compound & system & method & remark & lg(r/s⁻¹) per free surface site, gas → TS, 1 Torr, 400 °C & lg(r/s⁻¹) per free surface site, gas → TS, 1 Torr, 600 °C & lg(r/s⁻¹) per free surface site, gas → TS, 1 Torr, 800 °C & lg(r/s⁻¹) per free surface site, gas → TS, 1 Torr, 1000 °C \\
\hline
otherwise hydrogen-terminated Si(001) 2x1 surface & reaction Si2H6(g) → SiH3* + SiH3* (dissociative adsorption) at neighbouring atoms of two dimers in one row (bare Si and bare Si), 2.36 nm² supercell & transition-state theory on RPBE//r2SCAN+rVV10 & r2SCAN+rVV10 missed its lab check on barriers & -2.7 & -1.5 & -0.8 & -0.3 \\